First-principles data

Crystal  Space group  Theory  Remark  Result
P63/mmc MoSe2(0001)/P42/mnm MgF2(101) interface  -  r²SCAN+rVV10  -  ideal work of separation 0.278 J/m²; shortest interatomic distance across the interface 3.10 Å; interface dipole Δ -0.0167 eV
I-42m Cu2CdGeSe4(001)/P-4m2 InGaAs2(001) [zincblende (100)] interface  -  r²SCAN+rVV10  -  ideal work of separation 1.20 J/m²; shortest interatomic distance across the interface 2.34 Å; interface dipole Δ -0.181 eV
Re(0001) on a Ta2C(0001) substrate  -  r²SCAN+rVV10  -  ideal work of separation 5.76 J/m²; work of adhesion (capped at twice the metal surface energy) 5.76 J/m²; contact angle (CA) 37.3 degrees; equilibrium interfacial distance d0 2.37 Å
InAlP (In content 50%)/ZnCdSe (Zn content 87.5%) interface, pseudomorphic on GaAs(110)  -  HSE06 with spin–orbit coupling  -  VBM of In0.5Al0.5P relative to Zn0.875Cd0.125Se 0.180 eV; calculated Eg(In0.5Al0.5P) 2.17 eV; calculated Eg(Zn0.875Cd0.125Se) 2.14 eV
P4/nmm Bi2OS2(001)/P4mm BaTiO3(100) interface  -  r²SCAN+rVV10  -  ideal work of separation 1.29 J/m²; shortest interatomic distance across the interface 2.59 Å; interface dipole Δ -0.0420 eV
Pnma PtSi(101)/P-3m1 CaCd2P2(0001) interface  -  r²SCAN+rVV10  -  shortest interatomic distance across the interface 2.58 Å; interface dipole Δ 1.26 eV
MnGa2  P4/mmm  r2SCAN  -  highest magnetic moment on any atom 2.52 μ_B; min(E_non-FM) − EFM -28 meV per magnetic atom
P-3m1 Er2O2Se(01-11) on Fm-3m RbI(100)  -  r²SCAN+rVV10  -  ideal work of separation 0.285 J/m²; shortest interatomic distance across the interface 3.34 Å; interface dipole Δ 0.525 eV
Fm-3m TiN(100)/P63/mmc CaIn2P2(0001) interface  -  r²SCAN+rVV10  -  shortest interatomic distance across the interface 2.36 Å; interface dipole Δ -1.71 eV
R-3m NaInS2(10-14)/R-3m Bi2Te3(0001) interface  -  r²SCAN+rVV10  -  ideal work of separation 0.298 J/m²; shortest interatomic distance across the interface 3.30 Å; interface dipole Δ 0.103 eV
P21/c MoO2(10-1)/P21/m ZrSe3(001) interface  -  r²SCAN+rVV10  this method failed a lab check: work of separation  ideal work of separation 0.241 J/m²
CdMgS (Cd content 31.25%)/In0.0625Al0.4375Ga0.5As0.8125P0.1875 interface, pseudomorphic on Zn0.125Mg0.875S(110)  -  HSE06 with spin–orbit coupling  this method failed a lab check: barrier for electrons  CBM of In0.0625Al0.4375Ga0.5As0.8125P0.1875 relative to Cd0.3125Mg0.6875S 0.291 eV
Sb2Te2Se/Bi2Te3 van der Waals heterostructure  -  r²SCAN+rVV10 with HSE06 band edges  this method failed a lab check: barrier for holes  VBM of Bi2Te3 relative to Sb2Te2Se -0.461 eV
Pnnm FeP2(001)/R-3m Sr3V2O8(0001) interface, fit 2  -  r²SCAN+rVV10  -  ideal work of separation 1.03 J/m²; shortest interatomic distance across the interface 1.92 Å; interface dipole Δ 2.75 eV
Pnnm CaBr2(100) covered by Fm-3m HfN(100)  -  r²SCAN+rVV10 with HSE06 band edges  this method failed a lab check: a barrier's change between two metals on one substrate  φBn 1.18 eV; φBp 4.71 eV
F-43m CdSe(110)/Fd-3m La2Zr2O7(110) interface  -  r²SCAN+rVV10  -  ideal work of separation 0.501 J/m²; shortest interatomic distance across the interface 2.19 Å; interface dipole Δ 0.903 eV